Calculated properties

Crystal, Symmetry, Case, Functional, Remark, Result
Fe15Si, Pm-3m, "neutral Si-on-Fe antisite (site 1 of 4), 32-atom cell", r2SCAN+rVV10, -, density of electronic states g(E) within roughly 0.4 eV on either side of the Fermi level 0.522 states/eV per atom; spin polarization ratio near the Fermi energy -30.70 %; total magnetization of the cell 74.27 μB; largest single-site spin moment (m_max) 2.771 μB
ordered PbS0.5Se0.25Te0.25, #25, "Bi_Te defect, site fraction 1/4", HSE06, doubtful: it includes the strain energy of another functional's geometry, substitution energy E_sub 1.73 eV
ordered Sn0.5Ge0.5Se0.5Te0.5, #6, "isolated sheet, thickness 1 layer", HSE06@PBE, -, calculated band gap 0.91 eV
MgZr2Ti, #123, "(110) surface, t_film = 4.3 Å", PBEsol, doubtful, density of electronic states g(E) within roughly 0.2 eV on either side of the Fermi level 1.259 states/eV per atom